DFT results

In2AlN3 (space group No. 44) by r²SCAN+rVV10 → V/N 13.6 Å3/atom
(0001) Y3Zr2N4 surface (space group No. 164) by the study of a molecule's splitting in DFT (r²SCAN, on a path from the gas that only a learned potential relaxed) (remark: on (0001)) → H2O dissociation barrier starting from the gas-phase molecule at the r2SCAN level 0.00 eV
CaAsS3 (space group No. 14) by HSE06 hybrid DFT → calculated energy gap 3.15 eV
Ti2VC2 (space group No. 166), no spin by r2SCAN meta-GGA → ρ_calc 4.98 g/cm³, cohesive energy 6.57 eV/atom, density of states at the Fermi level 0.797 per eV per atom
BiInTe2 (space group No. 166) by r²SCAN+rVV10 → ρ_calc 7.33 g/cm³, energy above the lowest-energy combination of other phases 44 meV/atom, cohesive energy 2.84 eV/atom, density of states at the Fermi level 0.03 per eV per atom
Sc2ZrN3 (space group No. 12) by r2SCAN meta-GGA (remark: 100% if the elements aren't told apart) → Wulff area fraction of the main facet family 66.8 %
Ti4TaC4 (space group No. 12) by r2SCAN meta-GGA → enthalpy of formation -0.95 eV/atom
wolframite InTaO4 (space group No. 13) by r2SCAN meta-GGA → energy of the self-trapped electron level below the conduction band edge 0.68 eV, self-trapping energy EST for electrons 0.04 eV, self-trapping energy of a metal- or metalloid-centered electron polaron 0.04 eV
GaAl2P3 (space group No. 9), Cr at the Al position (Cr_Al) by r²SCAN, against HSE06's band edges → donor level below the CBM 1.41 eV, acceptor CTL w.r.t. VBM 1.45 eV, depth ΔE of the deepest defect level from the closer of Ec and Ev 0.88 eV
AlZr7N8 (space group Fm-3m) by r2SCAN meta-GGA → V/N 11.7 Å3/atom
(101) RbAg15Ga16Se24S8 surface (space group No. 1) by r2SCAN meta-GGA (remark: perhaps lowered by a distortion) → surface energy σ 0.47 J/m^2
Ca8La8NiCo7Nb8O48 (space group P1) by r²SCAN+U → maximum local moment m_max 2.62 Bohr magnetons, saturation magnetization 0.01 T, energy of the lowest non-ferromagnetic order relative to the ferromagnetic state -6 meV per magnetic atom
BaCaBi (space group I4/mmm) by r²SCAN+rVV10 → V/N 38.9 Å3/atom
chalcopyrite ZnSiAs2 by HSE06 with spin-orbit coupling where it matters, at 300 K → HSE06 density-of-states hole mass mdh 0.33 m_0
GeSiO4 (space group No. 82) by TASK → calculated energy gap 7.16 eV
(121) orthorhombic LuFeO3 surface (space group No. 62) by r2SCAN meta-GGA → IP 5.66 eV
Rb2MgGeTe4 (space group No. 121) by r2SCAN meta-GGA → calculated energy gap 1.17 eV
MgCd3Te4 (space group No. 121) by r²SCAN+rVV10 → enthalpy of formation -0.64 eV/atom
Sc2Pt4Al3 (space group No. 64) by r2SCAN meta-GGA → enthalpy of formation -1.21 eV/atom
GdSn3 (space group Pm-3m), (111) surface, slab: large by r2SCAN meta-GGA → r²SCAN adsorption energy of N 0.47 eV
BaY2NiO5 (space group No. 71) by r²SCAN+U → net spin moment 0.00 Bohr magnetons per atom
(10-12) Ta4GaC3 surface (space group No. 194) by r2SCAN meta-GGA → surface energy σ 2.39 J/m^2
Nb3AlC2 (space group P63/mmc), neutral Al vacancy, Al-rich by r2SCAN meta-GGA → defect formation enthalpy ΔHf 3.08 eV
Na12Co4(CO3)4(PO4)3(SeO4) (space group P1) by r²SCAN+U → elastic shear modulus 23 GPa, Young's modulus 61 GPa